Within r2SCAN, Sr4GaSi3 (Pmm2, #25) (under uniaxial strain of -1% in the [001] direction) is found to have a computed band gap of 0.0 eV.
Within TM, TaCr7 (I4/mmm, #139) (at a pressure of 6 GPa) is found to have a computed band gap of 0.0 eV.
Within PBEsol+DMFT, Ag2FeCuAs2O8 (P-4, #81) is found to have a computed band gap of 1.4 eV.
Cd6S2Se3Te (Cm, #8) was studied in GW (G0W0@r²SCAN), where its computed band gap equals 1.3 eV.
Within HSE06, Mo4Rh8Co3Ru (Cm, #8) is found to have a computed band gap of 0.0 eV.
NaSrPbNbO6 (F-43m, #216) was studied in rev-vdW-DF2, where its computed band gap equals 2.0 eV.
Ni2SiO4 (Fd-3m) (+3% biaxial strain in the (001) plane) was studied in DD-RSH-CAM, where its computed band gap equals 5.7 eV.
Within r²SCAN+rVV10, Y2Ni3InGe4 (P-4m2, #115) is found to have a computed band gap of 0.0 eV.
Ag2HgGeS2Se2 (Fmm2, #42) was studied in HSE06, where its computed band gap equals 0.9 eV.
BiTe (Fm-3m) was studied in optB86b-vdW, where its computed band gap equals 0.0 eV.
Within LDA, Mo2Ru3 (P3m1, #156) (at a pressure of 4 GPa) is found to have a computed band gap of 0.0 eV.
MoPt4Ni4 (I4/mmm) was studied in HSE06, where its computed band gap equals 0.0 eV.